With DFT (r2SCAN), we obtain for monoclinic V3PdO9 (C2/c, no. 15) an electron effective mass of 1.50 m_e.

Calculations on monoclinic Mg3Cs2F8 (C2/m, no. 12) with DFT (r2SCAN) yield an electron effective mass of 0.56 m_e.

Calculations on triclinic C20H6F10N2 (P-1, no. 2) with r²SCAN+rVV10 yield an electron effective mass of 1.30 m_e.

With r²SCAN+U+rVV10, we obtain for RbHgMnBr5 (C2/c) an electron effective mass of 0.62 m_e.

Calculations on monoclinic ZnP2S6 (C2/c, no. 15) with DFT (r2SCAN) yield an electron effective mass of 0.86 m_e.

With DFT (r2SCAN), we obtain for layered perovskite neodymium dititanate an electron effective mass of 2.40 m_e.

Calculations on rhombohedral RhLaSr3O6 (R-3c, no. 167) with DFT (r2SCAN) yield an electron effective mass of 4.00 m_e.

With r²SCAN+U, we obtain for rhombohedral TlFeC2O6 (R-3, no. 148) an electron effective mass of 8.00 m_e.